Calculated properties

According to HSEsol, Li<sub>2</sub>H<sub>6</sub>PtO<sub>6</sub> (P-3) has a calculated smallest valence-to-conduction band gap at the same k-point of 4.536 eV.
According to PBEsol, the (110) ZrSi2-type HfGe<sub>2</sub> surface (3.7 Å thick film) has a specific surface energy of 1.8 J/m^2.
At the MS0 level, neutral V<sub>Ir</sub> in Hf<sub>2</sub>Cr<sub>3</sub>Ir (P6<sub>3</sub>/mmc) (36-atom supercell) shows a DOS within ~0.4 eV of E<sub>F</sub> of 0.940 states/eV per atom.
At the GW (G0W0 from PBEsol) level, the (010) surface of InGaAlP3 (Cc) (5.9 Å film) shows a calculated smallest valence-to-conduction band gap at the same k-point of 1.914 eV.